Computed values

Crystal  Case  Method  Remark  Result
am-SiO2 with a surface OH concentration of 4.1 per nm²  C atom (in a molecule with no bond to the surface; bonded to 2 H and 2 C; 1.3 Å below the adsorbate-free surface's top heavy atom) of intact adsorbed BuSH, at a coverage of 0.69/nm²  HSE06 ΔSCF on r2SCAN+rVV10 geometries  not checked against measurements; one small patch, and a learned potential made the glass; the surface is metastable, as it has a lower form  core-level C 1s binding-energy shift (relative to C bonded to 2 H and 2 C in gaseous BuSH, 1.52 and 1.53 Å from its heavy neighbours) -0.84 eV
am-Al2O3 with a surface OH concentration of 7.2 per nm²  C atom (bonded to 2 H, C and Ru) of intact adsorbed RuCpEt(CO)2, at a coverage of 0.90/nm²  HSE06 ΔSCF on r2SCAN+rVV10 geometries  not checked against measurements; one small patch, and a learned potential made the glass; the surface is metastable, as it has a lower form  core-level C 1s binding-energy shift (relative to C bonded to 2 H, C and Ru in gaseous RuCpEt(CO)2) -0.13 eV
hydroxylated m-HfO2(-111) with terminal and bridging OH coverages of 2.3 and 2.3 nm⁻²  C atom (in C9H24HfN3; bonded to 3 H and C; one of 3 alike) of the adsorbed product of the step O-H* + Hf(NEtMe)4 → O-Hf(NEtMe)3* + HNEtMe, at a coverage of 0.76/nm²  r2SCAN ΔSCF on r2SCAN+rVV10 geometries  not checked against measurements; the product may have lower forms  C 1s photoelectron peak shift on the binding-energy scale, taking C bonded to 3 H and one C in vapor-phase TEMAH as zero -0.15 eV; initial-state part of the C 1s shift (relative to C bonded to 3 H and C in gaseous Hf(NEtMe)4) 0.57 eV; final-state (screening) part of the C 1s shift (relative to C bonded to 3 H and C in gaseous Hf(NEtMe)4) -0.72 eV
dimerized Si(100) (2×1) fully covered by OH/H pairs, one per dimer, with the OH groups in line along one side of the row  C atom (in C2HF3O2; bonded to 2 O and C, and to Si of the surface) of reacted CF3COOH (inserted into a surface Si-Si bond), at a coverage of 0.85/nm²  r2SCAN ΔSCF on r2SCAN+rVV10 geometries  not checked against measurements; other products may be lower  C 1s binding energy minus that of C bonded to 2 O and C in gaseous CF3COOH -4.11 eV; initial-state C 1s CLS vs. C with 2 O and one C as nearest neighbors in CF3COOH vapor -1.11 eV; final-state contribution to the C 1s core-level shift relative to C bonded to 2 O and C in gas-phase CF3COOH -3.00 eV
clean Ru(0001) surface  C atom (bonded to H, O and C, and to Ru of the surface) of intact adsorbed benzaldehyde, at a coverage of 0.99/nm²  r2SCAN ΔSCF on r2SCAN+rVV10 geometries  not checked against measurements  core-level C 1s binding-energy shift (relative to C bonded to H, O and C in gaseous benzaldehyde, after adding the adsorbate-free surface's work function) -2.95 eV; initial-state part of the C 1s shift (relative to C bonded to H, O and C in gaseous benzaldehyde, after adding the adsorbate-free surface's work function) 0.44 eV; final-state (screening) part of the C 1s shift (relative to C bonded to H, O and C in gaseous benzaldehyde, after adding the adsorbate-free surface's work function) -3.39 eV
bare NiAl(110)  C atom (bonded to H and 2 C; one of 5 alike) of intact adsorbed aniline, coverage 1.08 per nm²  r2SCAN ΔSCF on r2SCAN+rVV10 geometries  not checked against measurements  ΔEB(C 1s) with Φ of the adsorbate-free surface added, referenced to the C site in gaseous PhNH2 bonded to H and 2 C at heavy-atom distances of 1.39 and 1.39 Å -0.56 eV; initial-state part of the C 1s shift (relative to C bonded to H and 2 C in gaseous aniline, 1.39 and 1.39 Å from its heavy neighbours, after adding the adsorbate-free surface's work function) 1.53 eV; final-state (screening) part of the C 1s shift (relative to C bonded to H and 2 C in gaseous aniline, 1.39 and 1.39 Å from its heavy neighbours, after adding the adsorbate-free surface's work function) -2.09 eV
clean a-InGaZnO4 slab  C atom (in C5H5Mg; bonded to H and 2 C) of reacted MgCp2 (split into C5H5Mg (on O and Zn) and C5H5 (on In)), at a coverage of 0.86/nm²  r2SCAN ΔSCF on r2SCAN+rVV10 geometries  not checked against measurements; one small patch, and a learned potential made the glass; other products may be lower  C 1s XPS chemical shift vs. C bonded to H, 2 C and Mg in gaseous Cp2Mg -0.11 eV; initial-state part of the C 1s shift (relative to C bonded to H, 2 C and Mg in gaseous MgCp2) 1.19 eV; final-state (screening) part of the C 1s shift (relative to C bonded to H, 2 C and Mg in gaseous MgCp2) -1.30 eV